When CaMnPF in P4/nmm, #129 is calculated with DFT-HSE06, the calculated minimum direct band gap is 1.86 eV.
We ran anisotropic Eliashberg theory in r²SCAN on La$_4$GeS$_3$ in I4/mmm, #139 and found that its T$_c$ (anisotropic Eliashberg, r2SCAN, any SOC correction included) is 0.0 K.
We ran Boltzmann equation in the hybrid HSE06, with Cu's mass set to 16 on SrCuF$_4$ in I4/mcm, #140 (temperature: 300, mass of: Cu, mass: 16.0) (remark: without scattering by spins) and found that its κ$_L$ along b at 300 K (BTE, HSE06, one element's mass modified) is 3.85 W/m·K and its lattice thermal conductivity along the c axis at 300 K (BTE, HSE06) with the atomic mass of one element altered is 3.62 W/m·K.
We ran Boltzmann equation in r²SCAN, with Sn's mass set to 195.1 on samarium stannate (Sm$_2$Sn$_2$O$_7$) in Fd$\bar{3}$m, #227 (temperature: 300, mass of: Sn, mass: 195.1) and found that its average lattice thermal conductivity at 300 K (BTE, r2SCAN) with the atomic mass of one element changed is 5.71 W/m·K, its maximum directional κ$_L$ at 300 K from the r2SCAN phonon Boltzmann transport equation with one element's mass modified is 5.71 W/m·K, its lowest directional κ$_L$ at 300 K (r2SCAN, phonon BTE, mass of one element altered) is 5.71 W/m·K, its ratio of κ$_{ph}$ along the most conductive direction to that along the least conductive at 300 K with one element assigned a different mass (Boltzmann transport, r²SCAN meta-GGA) is 1.00, its orientationally averaged lattice thermal conductivity κ$_l$ at 300 K with monoisotopic elements and mass substitution on one species (Peierls–Boltzmann equation, r2SCAN) is 5.77 W/m·K and its mean fractional linewidth ⟨Γ/ω⟩ at T = 300 K from the phonon BTE (r2SCAN, one element assigned a different mass) is 2.99 %.
We ran DFT-r2SCAN on V$_2$RuC in P6$_3$/mmc, #194 and found that its K$_0$ is 273 GPa.
We ran G₀W₀@r²SCAN on Na$_3$LaO$_3$ in Pm$\bar{3}$m, #221 and found that its offset of the lowest direct bandgap above the fundamental bandgap in one-shot GW before excitonic corrections is 0.00 eV.
When Cs$_5$Bi$_2$ in Ibam, #72 is calculated with DFT-r2SCAN, the volumetric mass density is 4.54 g/cm³, the energy relative to the most stable decomposition products is 39 meV/atom, the cohesive energy E$_c$ is 1.61 eV per atom and the electronic density of states at the Fermi level N(E$_F$) is 1.12 per eV per atom.
We ran isotropic Eliashberg theory in r²SCAN on Nb$_4$C$_3$ in C2/m, #12 (spin-orbit: if heavy) and found that its superconducting T$_c$ within the isotropic approximation to Eliashberg theory is 1.1 K. In the lab, NbC0.75 (alloy, NaCl type, Fm-3m) shows a superconducting temperature of 1 K.